When In2AlN3 (space group P-3m1) is calculated with PET-OMat-S (machine-learned potential), the mean lattice thermal conductivity at 300 K is 4.858 W/(m K), the lattice thermal conductivity across the c axis at 300 K is 4.650 W/(m K), the lattice thermal conductivity along the c axis at 300 K is 5.274 W/(m K) and the mean lattice thermal conductivity at 300 K with a single isotope of each element is 4.860 W/(m K).
We ran PET-OMat-S+D3(BJ) (machine-learned potential) on zinc-blende CdS (space group F-43m) and found that its mean lattice thermal conductivity at 300 K is 15.55 W/(m K) and its mean lattice thermal conductivity at 300 K with a single isotope of each element is 16.49 W/(m K). Experimentally, CdS (hexagonal, P63mc) has a thermal conductivity of 15.9 W/(m K) (single crystal, 298 K).